Simulation summary

Task: estimate the r2SCAN result for MnFePtNi3 [P4mm].
Answer: magnetic moment per atom 1.51 Bohr magnetons per atom

Task: estimate the PET-OMat-S (machine-learned potential) result for chalcopyrite zinc germanium phosphide [I4̄2d].
Answer: VRH shear modulus G 50.26 GPa, VRH Young's modulus 123.0 GPa, C11 120.1 GPa, C12 53.05 GPa, C13 50.39 GPa and C33 120.9 GPa